Calculated properties

## Cu9Ag (space group Cmmm)
r2SCAN results
states at the Fermi level per eV per atom of its element (Cu 3d): 0.092
states at the Fermi level per eV per atom of its element (Ag 4d): 0.056

## TiMnNiAl (space group F-43m)
r2SCAN results
states at the Fermi level per eV per atom of its element (Ti 3d): 0.046
states at the Fermi level per eV per atom of its element (Mn 3d): 0.038
states at the Fermi level per eV per atom of its element (Ni 3d): 0.045
states at the Fermi level per eV per atom of its element (Al 3p): 0.012

## BaMgTl (space group P4/nmm)
r2SCAN results
states at the Fermi level per eV per atom of its element (Ba 5d): 0.66
states at the Fermi level per eV per atom of its element (Tl 6s): 0.021
states at the Fermi level per eV per atom of its element (Tl 6p): 1.10

## ScPd14Au (space group P4/mmm)
r2SCAN results
states at the Fermi level per eV per atom of its element (Sc 3d): 0.095
states at the Fermi level per eV per atom of its element (Pd 4d): 1.33
states at the Fermi level per eV per atom of its element (Au 5d): 0.22

## La2SnSe5 (space group Pbam)
r2SCAN+rVV10 results
states at the Fermi level per eV per atom of its element (La 5d): 0.006
states at the Fermi level per eV per atom of its element (La 4f): 0.005
states at the Fermi level per eV per atom of its element (Sn 5s): 0.016
states at the Fermi level per eV per atom of its element (Sn 5p): 0.009
states at the Fermi level per eV per atom of its element (Se 4p): 0.062

## Sr3Mn2RhO9 (space group P-3m1)
r2SCAN+U results
states at the Fermi level per eV per atom of its element (Sr 4d): 0.025
states at the Fermi level per eV per atom of its element (Mn 3d): 0.30
states at the Fermi level per eV per atom of its element (Rh 4d): 1.38
states at the Fermi level per eV per atom of its element (O 2p): 0.17

## TiPd8Al2 (space group C2/m)
r2SCAN results
states at the Fermi level per eV per atom of its element (Ti 3d): 1.44
states at the Fermi level per eV per atom of its element (Pd 4d): 0.25
states at the Fermi level per eV per atom of its element (Al 3p): 0.37

## Ga5P3Te3 (space group Pmm2)
r2SCAN+rVV10 results
states at the Fermi level per eV per atom of its element (Ga 4s): 0.007
states at the Fermi level per eV per atom of its element (Ga 4p): 0.002
states at the Fermi level per eV per atom of its element (P 3p): 0.005
states at the Fermi level per eV per atom of its element (Te 5s): 0.00
states at the Fermi level per eV per atom of its element (Te 5p): 0.065